First-principles data

Compound, Case, Functional, Remark, NQCC C_Q for ¹⁷O [MHz]
amorphous InGaZnO4 (cooled at 270 K/ps), "O atom (bonded to 2 In and 1 Zn; 2.85 Å from the defect) at interstitial H (charge -1; as a hydroxyl; nearest metals Zn at 2.6 Å, Zn at 2.7 Å, Zn at 2.8 Å, In at 2.9 Å and In at 3.3 Å)", HSE06 on r2SCAN geometries, "such values missed their lab check; a learned potential made the glass; metals trap two of the electrons, and in HSE06 such forms are almost never as stable as charge +1; includes a lasting rearrangement of the glass", 4.50